First-principles data

With TASK, we obtain for an O vacancy near the interface of Al2SiO5 on GaN(0001) (3.3 Å into the amorphous Al2SiO5 from interface 1, the Ga face, (0001), of GaN against Al2SiO5, at a site bonded to 2 Al + 1 Si) (remark: one site in one model; a metastable level in HSE06; the same calculation in HSE06 missed its lab check) a Fermi level position above the GaN VBM where the stable charge state changes between +1 and 0 of 1.37 eV.
Calculations on H_i near the SiO2/GaN(1-100) interface (d = 3.3 Å from interface 1 into a-SiO2, bonding: 1 O (q = +1), 1 Si (q = -1)) with HISS (remark: one site in one model; a metastable level in HSE06; the same calculation in HSE06 missed its lab check) yield a Fermi level position above the GaN VBM where the stable charge state changes between 0 and -1 of 2.04 eV.
Calculations on an N dangling bond (backed by two Si) with added F near the interface of Si3N4 on the polar faces of GaN (1.8 Å into the amorphous Si3N4 from interface 2, the N face, (000-1), of GaN against Si3N4) with HISS (remark: one site in one model; a metastable level in HSE06; a lower structure may be missing; the passivant doesn't stay bonded at the defect; the defect moves or rebonds away from this site; the carrier is trapped on other atoms nearby; the same calculation in HSE06 missed its lab check) yield a Fermi level position above the GaN VBM where the stable charge state changes between +1 and -1 of 1.08 eV.
With HISS, we obtain for V_N defect in the interface region of Al2O3 on GaN(0001) (depth 1.5 Å in the GaN, Ga-polar (0001) face against Al2O3, interface 1) (remark: one site in one model; the defect moves or rebonds away from this site; includes a wider rearrangement of the stack; a lower state of another sort isn't counted; the same calculation in HSE06 missed its lab check) a Fermi level position above the GaN VBM where the stable charge state changes between +3 and +1 of 1.91 eV.